First-principles data

crystal; symmetry; case; theory; surface energy [J/m²]
CsMo3Cl7; P-31c; (10-10) surface; r2SCAN+U+rVV10; 0.21